At the HSE06 on r2SCAN+rVV10 geometries level, a single layer of NbOI2-type NbOCl2 (at +4% strain along the halogen-bridged axis with the other axis held, uniform polarization reversal at fixed lattice) (remark: not checked against measurements; not at this method's own saddle) shows a switching barrier of 36.52 meV per 8-atom cell.